Simulation summary

r²SCAN+U gives rhombohedral Mg$_3$Cr$_2$Tc$_3$O$_{12}$ (space group R3) an average volume per atom of 10.4 Å3/atom.